Simulation summary

According to DFT-r2SCAN, an O atom (bonded to 2 In, 1 Ga and 1 Zn; 3.80 Å from the defect) at interstitial H (charge -1; as H on metal; nearest metals Zn at 1.7 Å, Zn at 1.8 Å, In at 2.2 Å, Zn at 2.5 Å and In at 3.2 Å) in amorphous form of InGaZnO$_4$ (remark: such values missed their lab check; a learned potential made the glass; usually not the lowest form at this charge) has a quadrupole coupling C_Q of ¹⁷O of -1.49 MHz and a field-gradient asymmetry η of 0.61.